Calculated properties

Ca1 O2 Ru2 S4 (space group No. 5) was studied in DFT-LDA (remark: doubtful: it includes the strain energy of another functional's geometry), where its ΔE_mix vs. P-31m CaRu2O6 and P-31m CaRu2S6 equals 110.8 meV atom⁻¹.

Ca1 O5 Ru2 S1 (space group No. 8) was studied in DFT (r2SCAN) (remark: doubtful: it includes the strain energy of another functional's geometry), where its ΔE_mix vs. P-31m CaRu2O6 and P-31m CaRu2S6 equals 66.1 meV atom⁻¹.